DFT results

## SiO2 on Si0.75Ge0.25(110) with the in-plane lattice parameter of the Si0.75Ge0.25 fixed to that of Si, Si dangling bond (backed by three Si, a centre of the Pb family) near the interface, 0.7 Å into the Si0.75Ge0.25 from interface 2, total charge 0, reaction: Si-H + HF → Si-F + H2
r2SCAN + harmonic transition-state theory results
remark: one path at one site in one model; an end point may not be fully relaxed; the products have a lower arrangement; only H's modes are counted; no tunnelling; not checked against measurements
reverse H/D kinetic isotope effect at 125 °C: 2.3
reverse H/D kinetic isotope effect at 400 °C: 2.0